With r²SCAN+rVV10, we obtain for Mo2Te3Se [P63/mmc] a bulk modulus of 41 GPa.
Calculations on Ba7Bi3O2 [I4/mmm] with r²SCAN+rVV10 yield a bulk modulus of 38 GPa.
Calculations on LiOsPt [P3m1] with r²SCAN yield a bulk modulus of 172 GPa.
With r²SCAN, we obtain for thallium indium selenide (TlInSe2) [Fd-3m] a bulk modulus of 49 GPa.
With r²SCAN, we obtain for YAgGa6 [P4/mmm] a bulk modulus of 77 GPa.
Calculations on SiO2 [P42/n] with r²SCAN yield a bulk modulus of 126 GPa. Experiment gives SiO2 (amorphous, fused quartz) a bulk modulus of 36.5 GPa (approximate).
Calculations on Rb2Te2 [Pbam] with r²SCAN+rVV10 yield a bulk modulus of 17 GPa.
Calculations on Rb3B3C12N3H2 [P321] with r²SCAN yield a bulk modulus of 85 GPa.
Calculations on Ge3SiTe6 [R3] with r²SCAN+rVV10 yield a bulk modulus of 18 GPa.
With r²SCAN+rVV10, we obtain for Nb2SiTe4 [C2/c] (non-spin-polarized) a bulk modulus of 40 GPa.
With r²SCAN, we obtain for AgI [F-43m] a bulk modulus of 29 GPa. Experiment gives it a bulk modulus of 24.3 GPa (zincblende).
With r²SCAN, we obtain for VFeSi4 [P6222] a bulk modulus of 177 GPa.
Calculations on Ga4Al5BiSb6As2 [P1] with r²SCAN yield a bulk modulus of 57 GPa.
Calculations on Li3MnF6 [P1] with r²SCAN+U yield a bulk modulus of 60 GPa.
Calculations on Ag3Ge5As6 [I-43m] with r²SCAN yield a bulk modulus of 63 GPa.
Calculations on Hg3Re8Se16 [P-1] with r²SCAN+rVV10 yield a bulk modulus of 45 GPa.
Calculations on CsDySb2Te5 [Pnma] with r²SCAN+rVV10 yield a bulk modulus of 27 GPa.
Calculations on Zr3Ni2CuSn3 [P3m1] with r²SCAN yield a bulk modulus of 126 GPa.
With r²SCAN, we obtain for InAlN2 [I-42d] a bulk modulus of 173 GPa.
Calculations on LiC6 [P6/mmm] with r²SCAN yield a bulk modulus of 161 GPa.
With GGA-PBEsol, we obtain for PtTe [P63/mmc] a bulk modulus of 138 GPa.
With GGA-PBEsol, we obtain for LaPdAs [P63/mmc] a bulk modulus of 103 GPa.
Calculations on CaY3Te4 [Pm-3m] with GGA-PBEsol yield a bulk modulus of 62 GPa.
With GGA-PBEsol, we obtain for MgCuGe [F-43m] a bulk modulus of 81 GPa.